With DFT-r2SCAN, we obtain for the (11-20) surface of Si9C (R3m) (5.5 Å film) a work function Φ of 5.13 eV.

Calculations on the (101̄1) facet of PtCu₄ (R3̄m, No. 166) (d_slab = 9.1 Å) with DFT-r2SCAN yield a work function Φ of 4.75 eV.

Calculations on the (100) surface of Co2ZrSi2 (I4/mmm) (7.4 Å film) with DFT-PBEsol yield a work function Φ of 4.60 eV.

With DFT-r2SCAN, we obtain for the (100) facet of PtNiGe₂ (Pmn2₁, No. 31) (d_slab = 7.2 Å) a work function Φ of 4.79 eV.

With PBEsol+U, we obtain for a (100) slab of vanadium(IV) oxide (VO₂) (~9 Å thick) a work function Φ of 5.90 eV.

With DFT-PBE, we obtain for the (100) facet of Pd₂HgCoO₄ (C2/m, No. 12) (d_slab = 11.8 Å) a work function Φ of 3.76 eV.

Calculations on the (010) facet of PdNiGeSi (Pmn2₁, No. 31) (d_slab = 5.7 Å) with DFT-PBE yield a work function Φ of 4.68 eV.

With DFT (LDA), we obtain for the (110) surface of alpha-Bi2Pd (C2/m) (8.2 Å film) a work function Φ of 4.43 eV.

With r²SCAN+rVV10, we obtain for the (110) facet of LiMg₂Ag (Fm3̄m, No. 225) (d_slab = 9.4 Å) a work function Φ of 3.99 eV.

With DFT-PBEsol, we obtain for the (11-20) surface of CuBi (P63/mmc) (6.5 Å film) a work function Φ of 4.41 eV.

Calculations on the (112̄0) facet of ordered Zr₀.₅Ti₀.₅C (R3̄m, No. 166) (d_slab = 8.0 Å) with DFT (LDA) yield a work function Φ of 3.61 eV.

With PW91, we obtain for the (112̄0) facet of C₂Si (P3m1, No. 156) (d_slab = 7.4 Å) a work function Φ of 4.90 eV.

With rev-vdW-DF2, we obtain for a free-standing 2D crystal of CdI2-type ferrous bromide (number of layers: 1) a work function Φ of 5.41 eV.

Calculations on the (101) facet of copper(II) oxide (CuO) (P4₂/mmc, No. 131) (d_slab = 10.2 Å) with DFT-r2SCAN yield a work function Φ of 5.52 eV. In experiments on CuO (C2/c), the work function is 5.34 eV (photoelectric threshold of semiconductor, surface possibly not fully clean).

Calculations on the (110) surface of LiMg2Pt (Fm-3m) (4.5 Å film) with DFT-r2SCAN yield a work function Φ of 3.57 eV.

With DFT-PBE, we obtain for the (110) facet of D1a MoNi₄ (d_slab = 12.2 Å) a work function Φ of 4.52 eV.

Calculations on the (001) surface of orthorhombic PtSi (Pnma) (5.9 Å film) with optB88-vdW yield a work function Φ of 4.86 eV. In experiments on PtSi (Pnma), the work function is 4.97 eV.

With DFT-PBEsol, we obtain for the (010) surface of W3Ag2 (Fmmm) (4.4 Å film) a work function Φ of 4.53 eV.

With WC, we obtain for the (0001) facet of α-rhodium sesquioxide (d_slab = 4.7 Å) a work function Φ of 5.17 eV.

Calculations on a (110) slab of YPbPS (~12 Å thick, indexed on the ordered crystal's axes, outermost Y replaced by Bi) with DFT-PBEsol yield a work function Φ of 3.78 eV.

Calculations on the (010) surface of AgInBi (Imm2) (10.6 Å film) with DFT-PBEsol yield a work function Φ of 4.22 eV.

Calculations on the (112̄0) facet of YAl₂Ge₂ (P3̄m1, No. 164) (d_slab = 4.2 Å) with DFT (LDA) yield a work function Φ of 4.04 eV.

With DFT-PBEsol, we obtain for the (110) surface of Hf3AlN (Cmcm) (6.3 Å film) a work function Φ of 3.58 eV.

Calculations on the (100) facet of Y₂Pd₂Pb (P4/mbm, No. 127) (d_slab = 3.9 Å) with DFT-r2SCAN yield a work function Φ of 3.48 eV.

With DFT-PBEsol, we obtain for the (010) surface of Au3Ag (C2/m) (4.3 Å film) a work function Φ of 5.09 eV.

With optB88-vdW, we obtain for a sheet of MoVS4 (Pmma) (3 layers) a work function Φ of 6.23 eV.

With DFT (LDA), we obtain for a (001) slab of molybdenum digermanide (MoGe₂) (thickness ≈ 12 Å, Si substituted for the outermost Ge) a work function Φ of 4.59 eV.

With DFT-PBEsol, we obtain for the (001) facet of NaCl-type scandium monoselenide (d_slab = 10.8 Å) a work function Φ of 3.30 eV.

With DFT-r2SCAN, we obtain for the (100) facet of Hf₄CN₂ (I4/mmm, No. 139) (d_slab = 4.5 Å) a work function Φ of 2.81 eV.

Calculations on a (010) slab of InSn (film thickness ~10 Å, {110}-oriented with respect to the parent cubic axes) with PBE+D3 yield a work function Φ of 3.94 eV.

Calculations on the (110) facet of ThSi2-type barium digermanide (d_slab = 6.7 Å) with DFT-PBEsol yield a work function Φ of 3.19 eV.

With DFT-PBE, we obtain for the (101̄0) facet of RhCo (R3̄m, No. 166) (d_slab = 5.3 Å) a work function Φ of 4.64 eV.